First-principles data

With BEEF-vdW on rev-vdW-DF2 geometries, we obtain for an ordered monolayer of the silanetriol C4H12O3Si (O-H* + R-Si(OH)3 → O-Si(OH)2R* + H2O, R = butyl) on (0001) face of beta-Si₃N₄ covered with 6.0 OH and 6.0 NH per nm² (remark: this kind of calculation missed its lab check; the silanes aren't cross-linked) a grafting density σ with the lower energy per molecule (tested at 2 and 4) of 2.00 molecules/nm².
With ωB97X-D3(BJ), we obtain for gaseous MoF4(NH2) (name: amidotetrafluoromolybdenum) a zero-point vibrational energy of 0.975 eV, a lowest harmonic vibrational wavenumber of 138 1/cm and a harmonic wavenumber of the highest-frequency mode of 3674 1/cm.
Calculations on F-doped amorphous Ga-Zn-O (one F_O, Ga:Zn = 1:2) (fourfold oxygen site, Zn–O bonds of 1.96, 1.97, 1.99 and 2.00 Å before substitution, εF at the CBM, ½F₂ and ½O₂ as references) with HISS (remark: a learned potential made the glass; not checked against measurements; one site in one model) yield a formation energy of the defect in the +1 charge state of -0.07 eV and a formation energy of the defect in the -1 charge state of 0.11 eV.
Calculations on the aqueous cleavage of the Si-N bond of Si(NHSiH3)(OSiH3)(OH)-NHSiH3 (a cluster model of silicon oxynitride) by H3PO4 (3 further explicit waters, etchant at 1 mol/L, associative path) with ωB97M-V/SMD//B3LYP-D4 (remark: this method missed its lab check; ωB97M-V's Si-N barriers are far below those from measured etch rates) yield an activation free energy at 25 °C (largest rise from the reactants or any earlier minimum) of 45.0 kJ mol⁻¹, a per-bond log10 TST rate (rate in s⁻¹) for 1 M etchant at T = 25 °C of 4.9 and a log10 of the bimolecular Eyring rate constant per bond (L mol⁻¹ s⁻¹, 25 °C, dilute limit) of 4.9.